We ran DFT-r2SCAN on C substituting for As at the As-terminated ErAs(001)/GaAs(001) interface (1.56·10¹⁴ at./cm²) (remark: an idealized interface; this method failed its lab check on Si and Ge) and found that its energy relative to the main interface site (in place of As, in the interior of GaAs) is 0.26 eV, its energy relative to the main interface site (in place of As, in the seventh atomic layer of GaAs) is 0.18 eV, its energy relative to the main interface site (in place of As, in the third atomic layer of GaAs) is 0.00 eV, its energy relative to the main interface site (in place of As, in the first atomic layer of GaAs) is 0.76 eV and its energy relative to the main interface site (in place of As, in the interior of ErAs) is 1.04 eV.
We ran DFT-r2SCAN on Ga substituting for Si at the type-A CoSi₂(111)/Si(111) interface (1.95·10¹⁴ at./cm²) (remark: the contact is strongly strained; an idealized interface; this method failed its lab check) and found that its segregation energy (from the interior of Si) is -0.72 eV, its segregation energy (from the interior of CoSi2) is -0.64 eV and its partition energy (inside CoSi2 less inside Si) is -0.08 eV.
We ran r2SCAN with HSE06 band edges on the interface between TiPdGe and ZnTe(001) (remark: this method failed its lab check) and found that its electron barrier is 1.20 eV and its hole barrier is 0.76 eV.
When a film of Zr₃AlN(001) on Ge₂ON₂(100) is calculated with r2SCAN+rVV10 (remark: this method failed a lab check: work of separation), the work of separation is 3.97 J/m².
When an interfacial Sc impurity occupying the Al, Ga or In site in the In₀.₅Al₀.₅As-on-In₀.₅Ga₀.₅As(001) heterostructure (1.44·10¹⁴ at./cm²) is calculated with DFT-r2SCAN, the energy relative to the main interface site (in place of Ga, in the interior of In0.5Ga0.5As) is 0.02 eV, the energy relative to the main interface site (in place of Ga, in the eighth atomic layer of In0.5Ga0.5As) is 0.02 eV, the energy relative to the main interface site (in place of Ga, in the fourth atomic layer of In0.5Ga0.5As) is 0.03 eV, the energy relative to the main interface site (in place of Ga, in the second atomic layer of In0.5Ga0.5As) is 0.00 eV, the energy relative to the main interface site (in place of In, in the first atomic layer of In0.5Al0.5As) is 0.13 eV and the energy relative to the main interface site (in place of Al, in the first atomic layer of In0.5Al0.5As) is 0.04 eV.
We ran r2SCAN+rVV10 on TiN(001) on VN(110) (rock salt structure) and found that its work of separation is 2.25 J/m², its work of adhesion (at most twice the metal's surface energy) is 2.25 J/m², its contact angle is 75 degrees and its spacing is 1.94 Å.
We ran r2SCAN with HSE06 band edges on a crystalline Ti₃Ag gate on a-HfSiO₄, interfacial oxygen 7 nm⁻² (remark: a learned potential made the glass; doubtful) and found that its hole barrier is 4.775 eV.
We ran r2SCAN+rVV10 on a film of Co₂AlSi₂(01-11) on Pb₂ZrTiO₆(110) [perovskite (100)] and found that its shortest distance across is 1.73 Å and its interface dipole is 1.44 eV.
We ran DFT-r2SCAN on the interface between Re and GaSb(100) and found that its interface energy is 1.51 J/m².
When a film of Ni₃Se₂(10-11) on VFeSb(110) is calculated with r2SCAN+rVV10 (remark: this method failed a lab check: work of separation), the work of separation is 1.79 J/m².
When Ni3B on Si(111) is calculated with r2SCAN with HSE06 band edges (remark: this method failed its lab check), the electron barrier is 0.65 eV and the hole barrier is 0.47 eV.
We ran r2SCAN+rVV10 on Cu3Au(111) on Ta2O5(100) (B-type pentoxide structure) and found that its spacing is 2.21 Å.
We ran r2SCAN+rVV10 on a film of Pt(111) on LaGaO₃(110) (remark: this method failed a lab check: work of separation) and found that its work of separation is 1.21 J/m².
We ran DFT-r2SCAN on a film of a-In₀.₆Sr₀.₄O₁.₃ on 4H-SiC (remark: a learned potential made the glass) and found that its insulator density is 5.531 g/cm³ and its insulator's optical permittivity is 3.807.
When the GaSb₀.₄₃₇₅As₀.₅₆₂₅/CdSe₀.₃₁₂₅S₀.₆₈₇₅ heterojunction, pseudomorphic on GaP₀.₃₇₅Sb₀.₆₂₅(110) is calculated with HSE06 with spin–orbit coupling, the hole barrier from the first layer into the second is 1.493 eV, the calculated first layer's gap is 0.734 eV and the calculated second layer's gap is 1.792 eV.
We ran r2SCAN+rVV10 with HSE06 band edges on Pm-3n Nb3Te(110) on Ia-3 Dy2O3(110) (remark: this method failed a lab check: a barrier's change between two metals on one substrate; 4f levels left out) and found that its electron barrier is 1.24 eV and its hole barrier is 4.25 eV.
We ran r2SCAN+rVV10 with HSE06 band edges on Pm-3m TmIn3(110) on Pnma YScO3(100) (remark: this method failed a lab check: a barrier's change between two metals on one substrate; 4f levels left out) and found that its electron barrier is 1.77 eV and its hole barrier is 4.53 eV.
When a RuZr gate on a-SiO₂ is calculated with DFT-r2SCAN (remark: a learned potential made the glass), the effective work function is 3.738 eV and the work function of the parted electrode is 3.303 eV.
We ran r2SCAN+rVV10 with HSE06 band edges on a Nb(110)/SiC₂N₄(110) stack (remark: this method failed a lab check: a barrier's change between two metals on one substrate) and found that its electron barrier is 2.66 eV and its hole barrier is 2.91 eV.
We ran r2SCAN+rVV10 on a film of Ta(100) on LaYO₃(100) (remark: this method failed a lab check: work of separation) and found that its work of separation is 2.40 J/m².
When I-42d ZnGeP2(110) on Fm-3m CeO2(110) is calculated with r2SCAN+rVV10 with HSE06 band edges, the valence offset (film less substrate) is 2.60 eV and the conduction offset (film less substrate) is 0.99 eV.
When a Ni₃Sn₄(001)/SiC₂N₄(110) stack is calculated with r2SCAN+rVV10 with HSE06 band edges (remark: this method failed a lab check: a barrier's change between two metals on one substrate), the electron barrier is 3.32 eV and the hole barrier is 2.24 eV.
When a TiGe₂(111)/BaCu₂S₂(001) stack is calculated with r2SCAN+rVV10 with HSE06 band edges (remark: this method failed a lab check: a barrier's change between two metals on one substrate), the electron barrier is 1.45 eV and the hole barrier is 0.58 eV.
When a NbP(101)/BaZnO₂(10-10) stack is calculated with r2SCAN+rVV10 with HSE06 band edges (remark: this method failed a lab check: a barrier's change between two metals on one substrate), the electron barrier is 0.49 eV and the hole barrier is 3.49 eV.